At the r2SCAN+D4 with the gap of HSE06, with independent particles level, Ac2HPO2 in Cmcm, orthorhombic shows a k_film(193 nm) of 1.12 and a real part of the film's complex refractive index at 193 nm of 2.53. At the optB86b-vdW level, TlTe2 in P-3m1 shows a mass per unit volume of 8.00 g/cm^3, an energy above the lowest-energy combination of other phases of 171 meV/atom and a total DOS at the Fermi energy of 0.66 per eV per atom.